Li1 Na1 Nb1 O6 Ta1 (C2, monoclinic) by optB88-vdW (remark: doubtful: the cell and its end members may not have kept one structure) -> energy of mixing ΔE$_{mix}$ (reference states: Li$_{2}$TaNbO$_{6}$ and Na$_{2}$TaNbO$_{6}$, both in space group C2) 0.752 meV atom⁻¹